First-principles data

Bi3SbS2Te4 [No. 8] was studied in PBE+D4 (remark: doubtful: it includes the strain energy of another functional's geometry), where its formation energy equals -0.3 eV/atom. NbMoS2Se2 [No. 156] was studied in r2SCAN+D3(BJ) (remark: doubtful), where its electronic DOS in a window of about ±0.4 eV centered on the Fermi energy equals 0.369 states/eV per atom. The (11-20) surface of BeZn2S3 [P3m1] (5.5 Å film) was studied in LAK, where its ionization energy equals 6.6 eV. Al substituting for Ge in ZrTiGe2O8 [Immm] (1 in 6) was studied in PET-OMat-S (machine-learned potential), where its substitution energy equals -2.0 eV. Within SCAN, Sn4S5TeSe2 [No. 8] (remark: doubtful: it includes the strain energy of another functional's geometry) is found to have an alloy formation enthalpy from the R3m parent compounds Sn4S5Se3 and Sn4S5Te3 of 4.370 meV/atom. Within PBEsol+D3, a magnesium substitutional on gallium in GaBP2 [No. 160] (1 of 7 replaced) (remark: doubtful) is found to have a calculated E_LUMO − E_HOMO of 0.000 eV. Within PBEsol, a thin film exposing the (110) face of IrCuAl2 (t ≈ 8 Å, outermost Al atoms replaced with Ti) is found to have a mean nearest-neighbour (NN) spacing of 2.528 angstrom, a vertical height h between the lowest and highest atoms of 6.688 angstrom and a substituent–host nearest-neighbor distance in the film of 2.552 angstrom. The (110) surface of anatase TiO2 [I41/amd] (5.3 Å film) was studied in HSE06, where its electron affinity equals 3.8 eV. Measurements on TiO2 (anatase, I41/amd) find an electron affinity of 3.9 eV. The (0 0 1) surface plane of Co2Ni2Cu [No. 71] (12.4 Å thin film) was studied in PBEsol, where its mean nearest-neighbour (NN) spacing equals 2.395 angstrom, its film thickness measured between the outermost atomic centers equals 10.97 angstrom and its shortest interatomic distance d_min equals 2.375 angstrom. The (1 0 1) surface plane of CaCo2As2 [No. 139] (11.2 Å thin film) was studied in MACE-MPA-0 (machine-learned potential), where its surface energy γ equals 1.0 J m⁻². Within PBE, SnCd2Te3 [I4/mmm] is found to have a length of lattice vector a of 4.384 angstrom, a length of lattice vector c of 18.54 angstrom, a volumetric mass density of 6.769 g/cm³, a mean nearest-neighbour (NN) spacing of 3.063 angstrom and a shortest interatomic distance d_min of 3.044 angstrom. Within LAK, Sr2Ir3O8 [No. 166] (remark: doubtful: the average over energy may be far from the value at the Fermi level itself, and can even change the other way) is found to have an electronic DOS in a window of about ±0.4 eV centered on the Fermi energy of 0.425 states/eV per atom. The (111) surface of vacancy-ordered double perovskite Cs2PbCl6 [Fm-3m] (12.5 Å film) was studied in RPBE+D3(BJ) (remark: doubtful: it includes the strain energy of another functional's geometry), where its surface energy γ equals 0.2 J m⁻². Within rev-vdW-DF2, a neutral Nb vacancy in WNbSe3Te [P3m1] (24-atom cell, from the pure elements) is found to have a formation enthalpy of 4.2 eV. MgCdZnHgTe4 [Aem2] was studied in PET-MAD-S 1.6 (machine-learned potential), where its bulk modulus equals 40 GPa. InAl3AsSb3 [No. 160] was studied in LDA, where its bulk modulus equals 56 GPa.